DFT results

At the DFT (r2SCAN) level, an O atom (bonded to 2 In, 1 Ga and 1 Zn at 1.91 to 2.60 Å) in am-InGaZnO4 (quenched, defect-free, sample ID 7) (remark: such values missed their lab check; a learned potential made the glass) shows a NQCC C_Q for ¹⁷O of -1.95 MHz and an EFG tensor asymmetry of 0.85.